Simulation summary

[r2SCAN] Al2 Cu1 Mn1 Ru1 (I4mm, tetragonal), substrate: TiN(001): in-plane strain for the best simple epitaxial match to (001)-oriented TiN = 1.7 %, lattice mismatch strain on TiN(001) (best symmetry-preserving match) = 1.7 %, misfit strain ε on the TiN(001) substrate (optimal simple match with symmetry preserved) = 1.7 %, minimal coincident interface area (MCIA) with TiN(001) at 2% tolerance = 9.00 Å²